First-principles data

Formula	Symmetry	Case	Theory	Remark	Result
Al2S3	Imm2	-	DFT (PBEsol)	-	modulus of rigidity (Hill average) 21.67 GPa; VRH Young's modulus 53.39 GPa; ν (Hill average) 0.232; polycrystalline longitudinal sound velocity 5.148 km/s; polycrystalline shear wave velocity 3.042 km/s
B2BaS5Sr	P1, no. 1	-	TASK	doubtful	effective mass of electrons 1.94 m0
CaClNaSe	R3m, no. 160	-	DFT (LDA)	-	E_form -1.93 eV per atom
CsF6GaZn	P312, no. 149	with the lattice vectors of CsZnAlF6	DFT (r2SCAN)	-	lowest Γ-point phonon frequency excluding acoustic modes (imaginary reported as negative) 61.58 cm⁻¹; average ε_∞ 2.054; mean long-wavelength refractive index 1.433; Δn (n_e − n_o) -0.014